| formula | symmetry | method | mean density of states in a window of roughly ±0.4 eV centred on EF [states/eV per atom] |
|---|---|---|---|
| Hf6GeBi2 | P-6, No. 174 | r2SCAN | 0.625 |
| NiMoAs2 | P63/mmc | r2SCAN | 0.394 |